First-principles data

Formula, Symmetry, Case, Theory, Remark, Result
wurtzite aluminium nitride, P63mc, "Al-site Zn, charge +1, spin 1, about Cs symmetry, nucleus: N with 4 Al at 1.88 to 1.91 Å, 2.98 Å from the atom with the most spin, mean of 3 alike", PBEsol on HSE06 geometries, -, isotropic ¹⁴N hyperfine coupling a 0.58 MHz; axial ¹⁴N hyperfine coupling b (A∥ = a + 2b) 1.32 MHz; quadrupole coupling eQVzz/h of ¹⁴N 0.31 MHz; net spin on the atom (in its Voronoi cell) 0.052 electrons
wurtzite gallium mononitride, -, "complex of Ga-site Zn and Ga-site Zn, charge 0, spin 1, about Cs symmetry, nucleus: N with 3 Ga at 1.92 to 1.94 Å and 1 Zn at 2.02 Å, 3.21 Å from the atom with the most spin, mean of 2 alike", r²SCAN on HSE06 geometries, probably depends on the cell's size; in a test radical the isotropic part was over 25% off the all-electron value, isotropic ¹⁴N hyperfine coupling a 6.01 MHz; axial ¹⁴N hyperfine coupling b (A∥ = a + 2b) 2.82 MHz